B2NP (P-4m2, no. 115), biaxially strained by -2.4% in the (001) plane, cell otherwise fixed by r2SCAN -> lowest optical-branch frequency at the BZ center (negative for an imaginary mode) 430.8 cm^-1